At the r²SCAN level, the (105) surface of Pd3Cu2 [P4/mmm] shows a surface energy of 1.54 J/m².

At the r²SCAN+rVV10 level, RbAlTe2 [I4/mcm, No. 140] shows a magnetization M of 0.00 μ_B/atom.

At the r²SCAN level, scheelite-type praseodymium arsenate shows a modulus of rigidity of 61 GPa and a modulus of elasticity of 161 GPa.

According to the study of a defect (r²SCAN+rVV10, against HSE06's band edges), an interstitial potassium atom in Hg2CdTe2Se [Cmc21, No. 36] has an energy of formation of the defect with the Fermi energy at the gap centre, in the growth limit that favours it of 0.45 eV and a formation energy of the interstitial with the Fermi level at midgap, referenced to the pure element of -1.53 eV.

According to r²SCAN, Bi4Cu4W7O29(SO3) [P1, No. 1] (remark: the magnetic order is undecided) has a magnetization M of 0.04 μ_B/atom.

At the r²SCANh level, Ag5SbS4 [Cmc21] shows a calculated smallest valence-to-conduction band separation at the same k-point of 1.60 eV, a calculated band gap with SOC of 1.56 eV, a density of 6.15 g/cc and an energy above the lowest-energy combination of other phases of 6 meV atom⁻¹. Experimentally, Ag5SbS4 (Cmc21) has a band gap of 1.6 eV (stephanite) and a density of 6.25 g/cm³ (stephanite, orthorhombic).

According to DD-r²SCANH with spin-orbit coupling, Ba3Sn2O7 [I4/mmm] has a calculated bandgap of 4.74 eV.

According to r²SCAN, LuMg4Al3Cr4S16 [P2/m, No. 10] has a density of 3.29 g/cc, an energy above the lowest-energy combination of other phases of 21 meV atom⁻¹ and a cohesive energy of 4.37 eV/atom.

At the r²SCAN level, the (110) face of CrB-type HfPt shows a surface energy of 2.00 J/m².

According to r²SCAN+rVV10, OsSb2 [Pnnm] has a magnetization M of 0.00 μ_B/atom.

According to r²SCAN+rVV10, CuCd2InS4 [I-4, No. 82] has a bulk modulus of 70 GPa.

At the r²SCAN+rVV10, averaged at 300 K level, Be2GeSiN4 [I-4, No. 82] shows an avg. m_h* of 0.92 m_0.